DFT results

[r2SCAN] ZrWTc₂ (Fm3̄m, no. 225): B_0 = 251 GPa
[r2SCAN+U] Bi2NiO6 (P-31m): B_0 = 127 GPa
[r2SCAN] La2Au2Cd (P4/mbm): B_0 = 70 GPa
[r2SCAN] Sr₃AsN (Pm3̄m, no. 221): B_0 = 52 GPa
[r2SCAN] Cu₂GaS₃ (Cc, no. 9): B_0 = 86 GPa
[r2SCAN] ScCoSn (Pnma, no. 62), treated as non-magnetic: B_0 = 106 GPa
[r2SCAN] Pt₂ThO₆ (P3̄1m, no. 162), treated as non-magnetic: B_0 = 195 GPa
[r2SCAN] Ca₄NiCo₃Si₈O₂₄ (P1, no. 1): B_0 = 121 GPa